{"compound": "Sr8Co8O23", "space_group": "Fmm2", "method": "r2SCAN+U", "magnetization M [μ_B/atom]": 0.0}
{"compound": "Gd2HfO5", "space_group": "C2/c", "method": "r²SCAN", "magnetization M [μ_B/atom]": 0.0}
{"compound": "Co5Ir3", "space_group": "C2/c", "method": "r²SCAN", "magnetization M [μ_B/atom]": 1.4}
{"compound": "Cs3K2P4", "space_group": "C2/m", "method": "r2SCAN+rVV10", "magnetization M [μ_B/atom]": 0.0}
{"compound": "BaSrCoF6", "space_group": "P-31c", "method": "r2SCAN+U", "magnetization M [μ_B/atom]": 0.3}
{"compound": "C2H8CoMoN2O4", "space_group": "P21/c", "method": "r2SCAN+rVV10", "magnetization M [μ_B/atom]": 0.2}
{"compound": "Cs2ReF7", "space_group": "C2/c", "method": "r²SCAN", "magnetization M [μ_B/atom]": 0.2}
{"compound": "Ti2Co3Sn", "space_group": "P-3m1", "method": "r²SCAN", "magnetization M [μ_B/atom]": 0.5}